Simulation summary

With r2SCAN meta-GGA, we obtain for diffusion of the interstitial H along the coincidence interface of C54 TiSi2(001) with Si-terminated 3C-SiC(111) (matched at 3:7 surface cells, rotated by 10.7°, SiC strained by 1.6% and 1%, with a the shortest axis and c the longest) (remark: this method missed its lab check; an idealized interface) a diffusion barrier along [110] of 0.78 eV, an in-plane hopping barrier perpendicular to [110] of 0.78 eV, a migration barrier along the easiest direction, referenced to bulk of 0.39 eV and a migration barrier in the easiest direction minus the bulk's, plus the segregation energy of 0.10 eV.
Calculations on diffusion of the pair of substitutional Cl and a vacancy on Al sites in bulk CsCl-type IrAl with r2SCAN meta-GGA (remark: not checked against measurements) yield an activation energy for migration of 2.47 eV.
With r2SCAN meta-GGA, we obtain for rhodium diffusing interstitially in Ti5Si3 (space group P63/mcm) (remark: not checked against measurements; a structure wasn't relaxed in its final electronic state) a diffusion barrier along [001] of 0.64 eV, a 3D migration barrier of 2.63 eV and a formation energy of the highest transition state for Rh migration, referenced to bulk Rh of 0.90 eV.
Calculations on vacancy-assisted antimony migration in ZrC (space group Fm-3m) (on Zr's site, paired with a vacancy of Zr) with RPBE on r²SCAN geometries (remark: not checked against measurements; a lower path may be missing; activation energies built on it missed their lab check) yield a 3D migration barrier of 5.08 eV and a maximum saddle-point energy of the dopant-moving jumps, with the lowest dopant–vacancy pair as zero of 3.19 eV.
Calculations on vacancy-assisted rhodium migration in Al2Pt (space group Fm-3m) (on Al's site, paired with a vacancy of Al) with RPBE on r²SCAN geometries (remark: not checked against measurements; activation energies built on it missed their lab check) yield a 3D migration barrier of 1.98 eV and a maximum saddle-point energy of the dopant-moving jumps, with the lowest dopant–vacancy pair as zero of 1.98 eV.
With r2SCAN meta-GGA, we obtain for Ag migration by the interstitial mechanism in TiTaN2 (space group I41/amd) (an ordered alloy) (remark: not checked against measurements) a diffusion barrier along [100] of 0.92 eV, a 3D migration barrier of 0.98 eV, a formation energy of the highest transition state for Ag migration, referenced to bulk Ag of 11.92 eV, an energy cost of the true interstitial over the most stable form, where it replaces a host atom on its site of 0.13 eV and a direct interstitial hopping barrier (no intermediate substitutional configuration) of 0.78 eV.
With r2SCAN meta-GGA, we obtain for potassium diffusing interstitially in zircon-type HfSiO4 (path: the lowest for long-range travel along one line, charge +1) (remark: not checked against measurements) a migration energy barrier of 0.05 eV, a ΔVm (> 0 if the migration barrier rises under compression) of 0.7 Å3, a strain derivative of the migration barrier for biaxial strain in the (001) plane (tensile positive) of -21 meV/%, a (∂Em/∂ε)_min over orientations, uniaxial stress along [100], tension positive of -12 meV/% and a max. dE_m/dε over orientations (uniaxial stress ∥ [100], tensile ε > 0) of -8 meV/%.
Calculations on boron diffusing interstitially in ZrSiO4 (space group I41/amd) (path: the lowest for long-range travel, charge -1) with HSE06 hybrid DFT (remark: not checked against measurements) yield a migration energy barrier of 1.28 eV.
Calculations on diffusion of the pair of substitutional Cu and a vacancy on Si sites along the (114)[1-10] symmetric tilt grain boundary in C11b MoSi2 with RPBE (remark: not checked against measurements) yield a diffusion barrier along [1-10] of 1.55 eV, a diffusion barrier along [22-1] of 3.58 eV, a migration barrier along the easiest direction, referenced to bulk of 1.06 eV and a migration barrier in the easiest direction minus the bulk's, plus the segregation energy of -2.30 eV.
With DFT (PBEsol), we obtain for diffusion of the pair of substitutional S and a vacancy on Si sites along the coincidence interface of Si-terminated CoSi2(111) with Si-terminated 3C-SiC(111) (matched at 9:13 surface cells, rotated by 13.9°, SiC strained by 1.5% and 1.5%) (remark: the same calculation in r2SCAN missed its lab check; an idealized interface) a diffusion barrier along [-101] of 2.64 eV, a diffusion barrier along [1-21] of 2.64 eV, a migration barrier along the easiest direction, referenced to bulk of 0.78 eV and a migration barrier in the easiest direction minus the bulk's, plus the segregation energy of -0.85 eV.
Calculations on diffusion of the interstitial B along the Σ5 (310)[001] symmetric tilt grain boundary in fluorite NiSi2 with r2SCAN meta-GGA (remark: not checked against measurements; a path might leave an antisite behind) yield a diffusion barrier along [1-30] of 2.11 eV.
Calculations on vacancy-assisted scandium migration in NbC (space group Fm-3m) (on Nb's site, paired with a vacancy of Nb) with RPBE on r²SCAN geometries (remark: not checked against measurements; the ideal crystal is unstable in this method; activation energies built on it missed their lab check) yield a 3D migration barrier of 4.92 eV and a maximum saddle-point energy of the dopant-moving jumps, with the lowest dopant–vacancy pair as zero of 4.18 eV.